trigonal GeBi3SbS7 (space group P3m1), (0001) plane strained biaxially by -3%, remaining dimensions unchanged by WC => harmonic mean of the directional hole effective masses 0.223 m0
monoclinic KNaPt4Se3S3 (space group Cm), (001) in-plane biaxial strain of +1.6% by PBE (remark: doubtful) => harmonic mean of the directional hole effective masses 1.218 m0
Al4AsSb3 (space group R3m) by PBEsol => harmonic mean of the directional hole effective masses 0.198 m0
tetragonal yttrium niobium oxide (YNbO4) (space group P-4m2), under 4 GPa pressure by PBEsol (remark: doubtful) => harmonic mean of the directional hole effective masses 1.370 m0
rock-salt CsH by rSCAN => harmonic mean of the directional hole effective masses 0.735 m0
alpha-PbO (space group P4/nmm) by PBEsol => harmonic mean of the directional hole effective masses 2.887 m0
trigonal copper gallium aluminum oxide (Cu2GaAlO4) (space group P-3m1) by r2SCAN (remark: doubtful) => harmonic mean of the directional hole effective masses 5.226 m0
orthorhombic niobium sulfide (Nb2S5) (space group Pmmn) by AM05 => harmonic mean of the directional hole effective masses 1.058 m0
monoclinic SiCO4 (space group P2), (010) in-plane biaxial strain of -1.2% by PBEsol (remark: doubtful) => harmonic mean of the directional hole effective masses 3.996 m0
cubic lead tin titanium oxide (Pb2SnTiO6) (space group Fm-3m), (001) in-plane biaxial strain of -2.25% by PBEsol+U => harmonic mean of the directional hole effective masses 0.466 m0, strain-induced change in total energy 14.11 meV atom⁻¹, direction-averaged in-plane stress σip (positive for tension) -8.230 GPa
LaScAl2O6 (space group P-3m1), +1% biaxial strain in the (10-10) plane by PW91 => harmonic mean of the directional hole effective masses 1.761 m0
orthorhombic SnGeS2 (space group Pmc21) by MS2 => harmonic mean of the directional hole effective masses 0.538 m0